Simulation summary

Crystal; Symmetry; System; Theory; Remark; Calculated band gap [eV]
triclinic Cs2Zn3Zr2S8; P-1, no. 2; -; HSE06 hybrid DFT; -; 2.89
hexagonal Y3PtAl3Sn2; P-62m, no. 189; using the Y3CoAl3Sn2 cell parameters; HSE06 hybrid DFT; -; 0.00
tetragonal AgCu2SbSe4; I-42m, no. 121; -; HSE06 hybrid DFT; doubtful; 0.27
SnGe3Se2Te2; R3m; -; HSE06 hybrid DFT; -; 0.67
Lu4SnC2Bi; P-6m2; -; HSE06 hybrid DFT; -; 0.00
rhombohedral Sb2Se2Te; R-3m, no. 166; under an applied pressure of 1.5 GPa; HSE06+D3(BJ); -; 0.51
triclinic LiCdInSe3; P1, no. 1; -; sX-LDA; -; 1.79
Cd5NiO6; C2/m; -; DFT (PBEsol); -; 0.00
orthorhombic LaMn2Ge2N; Cmmm, no. 65; -; PBEsol+DMFT; -; 0.00
Cd2Hg2SSe3; P3m1; -; HSE06 hybrid DFT; -; 0.56
rhombohedral InGa4P2Bi3; R3m, no. 160; -; HSE12; -; 0.00
orthorhombic Rh5Mg; Cmmm, no. 65; -; HSE12; -; 0.00